DFT results

Formula; Case; Method; Remark; Total spin population on the Se atoms [electrons]; Total spin population on the Si atoms [electrons]
diamond cubic silicon; (V_{Si} + Se_{Si}) complex, charge state -1, total spin 1/2, point group approx. Cs; hybrid DFT (HSE06); sensitive to the k-mesh; 0.01; 0.99